| formula | symmetry | case | theory | remark | result |
|---|---|---|---|---|---|
| reaction HCl* → Cl* + H* on Al-terminated θ-CuAl2(001) precovered with 5.5 Cl per nm² | - | 1.46 nm² cell | r²SCAN+rVV10//rev-vdW-DF2 | the same calculation in rev-vdW-DF2 missed its lab check on clean surfaces' barriers | reverse activation barrier from the separately adsorbed products 1.51 eV |
| polar orthorhombic (Pca21) Hf0.5Zr0.5O2 with Ge on 6.25% of the cation sites | - | (001) film at 0% biaxial strain, one quasi-random Hf15Zr15Ge2O64 cell, lowest unconstrained path found for polarization reversal in 32 formula units | HSE06 on r²SCAN+rVV10 geometries | - | calculated band gap (at the transition state) 5.8 eV |
| N on O's site in amorphous Ga2O3 | - | - | DD-PBE0 | a learned potential made the glass; not checked against measurements, and a related check on crystals missed; a single hole may be bound too weakly | standard deviation over sites of the transition level (+1/0) 0.52 eV; standard deviation over sites of the transition level (0/-1) 0.20 eV; standard deviation over sites of the transition level above valence band (+1/0) 0.54 eV; standard deviation over sites of the transition level above valence band (0/-1) 0.22 eV |
| stepped (0001) surface of 4H-SiC (bilayer step height), all other surface sites capped by H | - | reaction C2H4(g) → C2H4* (addition to dangling bonds; one C atom bonds to each site) at an atom of a step's edge and the lower terrace's nearest (bare C and bare Si), 2.62 nm² cell | HSE06-D3(BJ)//r²SCAN+rVV10 | r2SCAN+rVV10 missed its lab check on barriers | activation barrier (from the adsorbed state) 0.08 eV; transition-state energy (relative to the separated reactants) -0.23 eV; reverse barrier 3.95 eV; overall barrier (largest rise from any state to a later one) 0.08 eV |
| cubic BAs | F-43m | Ti dopant on a B site, neutral, 1 unpaired electron, Ti relaxed off the site, like an interstitial beside a vacancy | DFT-r2SCAN | rough, as its electronic state depends on the k-points | on-site force constant of Ti (softest direction) 16.9 eV/Å²; on-site force constant of Ti (intermediate direction) 19.5 eV/Å²; on-site force constant of Ti (stiffest direction) 23.4 eV/Å² |
| InGaZnO4 in a low-density amorphous state at 4.75 g/cm³ | - | In atom (with a share of the trapped electrons; neighbours O at 2.13 and 2.42 Å; nearest metal Zn at 3.34 Å; 2.55 Å from the defect) at interstitial H (charge -1; as a hydroxyl; nearest metals Zn at 2.4 Å, In at 2.6 Å, In at 2.6 Å, In at 2.9 Å and Zn at 3.2 Å) | LAK on r²SCAN geometries | such values missed their lab check, which had only other elements; a learned potential made the glass; it may ionize in a larger cell; metals trap two of the electrons, and in HSE06 such forms are almost never as stable as charge +1 | quadrupole coupling C_Q of ¹¹⁵In -421 MHz; field-gradient asymmetry η 0.50 |
| amorphous In-Ga-Zn-O (In:Ga:Zn = 3:1:2) | - | H atom (of a hydroxyl; nearest O at 0.999 and 1.62 Å; its O has In at 2.20 Å (which has 6 O), In at 2.20 Å (4 O), In at 2.25 Å (6 O)) at an O vacancy holding two H (charge +2; as one H on metal and a hydroxyl; the missing O was bonded to 2 In, 1 Ga and 1 Zn; nearest metals In at 2.0 Å, In at 2.2 Å, Ga at 2.2 Å, Zn at 2.9 Å and Ga at 3.4 Å) | LAK on r²SCAN geometries | such values missed their lab check, which had only other elements; a learned potential made the glass | quadrupole coupling C_Q of ²H 0.190 MHz; field-gradient asymmetry η 0.06 |
| gas-phase dissociation Co(CO)(NO)(NCMe) → Co(NO)(NCMe) + CO | - | NCMe: acetonitrile | ωB97M-V//ωB97X-D3(BJ) | not checked against measurements; spin-contaminated | bond dissociation energy at 0 K 1.03 eV |